Mn2Si3Ge (Amm2, no. 38) / HSE12s (remark: doubtful: it includes the strain energy of another functional's geometry) / mixing enthalpy with respect to I4/mmm MnSi2 and I4/mmm MnGe2: 62.97 meV/atom